Y₄AlS₃ (Cmmm, no. 65) | LDA | DOS near EF (about ±0.4 eV) 0.381 states/eV per atom
Ta₂SnO₆ (C2/m, no. 12), (010) slab, 7.7 Å thick | BEEF-vdW (remark: doubtful: it includes the strain energy of another functional's geometry) | surface formation energy 0.62 J/m^2
TaMoS2Te2, W substituting for Ta in a sheet, 1 in 6 | PBEsol | DOS near EF (about ±0.4 eV) 0.606 states/eV per atom
SrLa₂S₂F₄ (I4/mmm, no. 139), Ba-on-La substitution, 1 out of 10 | MACE-MPA-0 (machine-learned potential) | ΔE_sub 1.21 eV
PtSn4 (P4/nbm), (101) surface, 8.5 Å film | BEEF-vdW (remark: doubtful: it includes the strain energy of another functional's geometry) | surface formation energy 0.51 J/m^2
Mn₈V₃FeAl₄ (Pm-3m, no. 221) | mBEEF (remark: doubtful) | magnetic moment per atom 1.07 μB/atom
Mg₄In₃ (P6₃/m, no. 176), (0001) slab, 7.9 Å thick | r²SCAN | average nearest-neighbor distance ⟨dNN⟩ 3.058 Å | separation of the film's two opposite outermost atomic planes 5.380 Å | shortest interatomic distance 3.024 Å
ordered Mg₀.₂Cd₀.₄Hg₀.₄Te (Imm2, no. 44), (010) slab, 9.2 Å thick | vdW-DF-C09 | VBM depth below vacuum 5.29 eV
TiPd, (010) slab, ca. 11 Å thick, in the ordered crystal's own setting, outermost Pd sites occupied by Pt | r²SCAN | vacuum work function 4.13 eV
ordered KLiSe₀.₅Te₀.₅ (P4mm, no. 99), neutral antisite Se on the Te sublattice, relative to the pure elements, supercell of 48 atoms | HSE06 | defect formation energy -0.41 eV
Ti₃W (Cmcm, no. 63), (001) slab, 4.4 Å thick | r2SCAN+SOC | theoretical bandgap energy 0.00 eV
La₃Au₃As₂PH₃ (R3, no. 146) | r2SCAN+rVV10 | alloy formation enthalpy from the P3m1 parent compounds LaAuAsH and LaAuPH -2.990 meV atom⁻¹